amorphous Si3N4 surface with 4.3 NH2 nm⁻² and 4.3 NH nm⁻², bis(cyclopentadienyl)dihydridomolybdenum adsorbed on a full inhibitor layer of acetic acid (bound by AcOH + NH2* → C2H3O2* + NH3; 4.3 per nm²), less one molecule per cell,, simulation cell cross-section 1.16 nm² by transition-state theory on HSE06-D3(BJ)//r2SCAN+rVV10 (remark: not checked against measurements; one patch of a glass that a learned potential made; the slab has a lower form; with estimated vibrations) → activation energy of non-dissociative desorption at 250 °C (Arrhenius) 0.80 eV, log10 of the rate coefficient for molecular desorption in s⁻¹ at 150 °C 7.5, log10 of the rate coefficient for molecular desorption in s⁻¹ at 250 °C 9.3, log10 of the rate coefficient for molecular desorption in s⁻¹ at 350 °C 10.5